Calculated properties

Task: estimate the r2SCAN meta-GGA result for the (101) Zn<sub>2</sub>Ni<sub>3</sub>W surface [P4/mmm] (film thickness 5.1 Å).
Answer: work function 4.37 eV

Q: What does HISS give for a film with its surfaces parallel to the (100) planes of RhMnSrGe<sub>2</sub> (~8 Å thick, outermost Mn replaced by Fe) (remark: doubtful)?
A: The work function is 3.69 eV.